TM gives a neutral S vacancy (site 5 of 5) in Hf2Sn2S5Se3 in P3m1 (48-atom cell, from the pure elements) (remark: doubtful: it includes the strain energy of another functional's geometry) a formation energy E_f of 4.38 eV.
PBEsol+SOC gives the (100) surface of uranium nitride chloride (UNCl) in #129 (7.6 Å thick film) (remark: doubtful) an electronic density of states near the Fermi level (within about 0.2 eV) of 1.601 states/eV per atom.
PET-OMAD-S (machine-learned potential) gives yttrium(III) telluride (Y₂Te₃) in #70 a formation energy of -1.43 eV/atom.
DFT-LDA predicts that a neutral Sc vacancy (site 2 of 2) in Sc₂S in #186 (calculated in a cell of 24 atoms) has an electronic density of states near the Fermi level (within about 0.4 eV) of 0.969 states/eV per atom.
optB88-vdW predicts that Pd substituting for Pt (site 2 of 3) in Pt5Zn in P4/mmm (1 in 20) has an electronic density of states near the Fermi level (within about 0.4 eV) of 1.066 states/eV per atom.
r2SCAN meta-GGA gives a Ni substitutional on Si in zinc blende Si₀.₅Ge₀.₅ in #216 (1 in every 27 substituted) an a of 5.537 Å, an average of the 4 shortest interatomic distances from the doping site of 2.306 Å and a relative change in mean atomic volume of -0.461 %.
PBEsol+SOC gives a Ru substitutional on Al in rhombohedral perovskite lanthanum aluminate (25% Ru substitution) a net spin magnetic moment per cell of 0.967 Bohr magnetons, a largest atomic spin magnetic moment of 0.683 Bohr magnetons and a maximum magnitude of the site-projected orbital moment of 0.123 Bohr magnetons.
OFR2 predicts that a Cu substitutional on Ni in Sc₃Ni₄Ge₂Si₂ in #71 (25% Cu substitution) has an electronic density of states near the Fermi level (within about 0.4 eV) of 0.481 states/eV per atom.
r²SCAN+rVV10 gives a neutral Ni vacancy (13-fold site) in Ni₅Si₂ in #66 (Si-rich limit, 28-atom supercell) a formation energy E_f of 0.72 eV.
HISS gives Y₅SiTe₅ in #12 an electronic density of states near the Fermi level (within about 0.4 eV) of 0.211 states/eV per atom.
OFR2 predicts that neutral interstitial Ge in Co₇Ge₂Si₂ in #187 (calculated in a cell of 33 atoms) has an electronic density of states near the Fermi level (within about 0.4 eV) of 0.814 states/eV per atom, a spin polarization ratio near the Fermi energy of -24.95 % and a largest atomic spin magnetic moment of 1.018 Bohr magnetons.
r2SCAN meta-GGA predicts that a neutral Te-on-Ge antisite defect in Y₃GeTe₂ in #164 (calculated in a cell of 24 atoms) has an avg. 1NN radial relaxation around the defect (+ outward, − inward) of 0.170 Å and a maximum host-atom displacement of 0.172 Å.
PET-MAD-S 1.6+D3(BJ) (machine-learned potential) predicts that FrAgSnCl₄F₂ in #5 has a volume of 27.3 Å3/atom.
MS0 gives a (110)-oriented Ta₃Cr surface in #123 (8.9 Å thick film) an electronic density of states near the Fermi level (within about 0.2 eV) of 0.915 states/eV per atom.
r2SCAN meta-GGA gives Rb₃K₂AgSb₂ in #166 an a of 6.104 Å and a c-axis lattice parameter of 29.30 Å.
r2SCAN meta-GGA predicts that a (100)-oriented Ta₄Cr surface in #87 (3.6 Å thick film) has a ⟨dNN⟩ of 2.676 Å, a distance between the top and bottom atomic planes of the slab of 2.264 Å and a minimum distance between any two atoms of 2.625 Å.
OFR2 predicts that a (101̄0)-oriented ScTi₂Zn₆ surface in #191 (19.1 Å thick film) has an electronic density of states near the Fermi level (within about 0.2 eV) of 0.949 states/eV per atom.
MACE-MPA-0 (machine-learned potential) gives Hf₁₂CoPt₃ in #202 a Hill-averaged shear modulus GH of 14.93 GPa, a modulus of elasticity (Hill average) of 43.12 GPa, an ω_max(Γ) of the simulation cell of 145.3 cm⁻¹, an alloy formation enthalpy from the Pm3̄n parent compounds Hf₃Pt and Hf₃Co of -7.627 meV/atom and a VRH Poisson's ratio of 0.444.
DFT-LDA gives MgCdZn₄S₂Se₄ in #1 (remark: doubtful: it includes the strain energy of another functional's geometry) a formation energy of -0.78 eV/atom.
DSH gives an As substitutional on S (site 1 of 7) in Mg₂Zn₆S₇Se in #6 (1 in every 14 substituted) (remark: doubtful) a calculated max. energy gap near EF of 1.612 eV, a net spin magnetic moment per cell of 0.500 Bohr magnetons and a largest atomic spin magnetic moment of 0.201 Bohr magnetons.
r2SCAN meta-GGA predicts that BaCu₃O₄ in #65 has a largest atomic spin magnetic moment of 0.567 Bohr magnetons.
HSE06 hybrid DFT predicts that Bi substituting for Zr in FeZrF6 in Fm-3m (1 in 4) has an electronic density of states near the Fermi level (within about 0.4 eV) of 0.155 states/eV per atom, a spin polarization ratio near the Fermi energy of -100 %, a net spin magnetic moment per cell of 17 Bohr magnetons and a largest atomic spin magnetic moment of 3.878 Bohr magnetons.
PET-OMAD-S (machine-learned potential) gives Ir₄PbGe₃ in #6 a compression modulus of 151 GPa.
HSE06 hybrid DFT predicts that the (11-20) surface of Hg2Zn3SeTe4 in R3m (8.7 Å film) has a calculated minimum direct energy gap of 1.842 eV.